KMg2HTe2 [P4/mmm, No. 123] / G0W0@r2SCAN (with r2SCAN's spin-orbit coupling added) / calculated Eg^dir (G0W0+SOC) 3.46 eV / calculated minimum direct gap minus fundamental gap from G0W0 with spin-orbit coupling 0.12 eV
K16Hg5Te8 [P4/mmm, No. 123] / G0W0@r2SCAN (with r2SCAN's spin-orbit coupling added) / calculated Eg^dir (G0W0+SOC) 1.91 eV / calculated minimum direct gap minus fundamental gap from G0W0 with spin-orbit coupling 0.00 eV